Calculated properties

According to rev-vdW-DF2, the splitting of surface-bound Al(CH₃)₂Cl into surface-bound Al(CH₃)₂ and Cl on the Al/Ir-terminated (110) face of IrAl already carrying 7.8 CH₃ adsorbates per square nanometer (surface cell area 1.02 nm²) (remark: the surface itself rearranges; the layer rearranges into a higher form than its reference, and a lower one may exist) has a length of the breaking Al-Cl bond in the transition state of 2.74 angstrom, a TS imaginary mode frequency with a frozen slab (absolute value) of 76 cm^-1, a net atomic Bader charges summed over the adsorbate in the transition state of -0.06 e and a ZPE correction to Ea,fwd of 0.02 eV. According to rev-vdW-DF2, the elementary step AlCl₃* → AlCl₂* + Cl* on the Al/Ni-terminated NiAl(110) surface precovered by 1.2 iPr-dad nm⁻² (1.64 nm² cell, iPr-dad: 1,4-diisopropyl-1,4-diazabutadiene) has a length of the breaking Al-Cl bond in the transition state of 3.14 angstrom, a TS imaginary mode frequency with a frozen slab (absolute value) of 62 cm^-1, a net atomic Bader charges summed over the adsorbate in the transition state of -0.55 e and a ZPE correction to Ea,fwd of -0.02 eV.